Computed values

compound, case, theory, number of cleaved back bonds in the supercell
clean Al(111) surface after uptake of 1.2 Br atoms/nm², 0.83 nm² cell, r2SCAN+rVV10, 0.0